DFT results

Within GGA-PBEsol, tetragonal LuCu2Si2 (I4/mmm) is found to have a resistivity times mean free path, ρλ (along c) of 16.37 10⁻¹⁶ Ω m².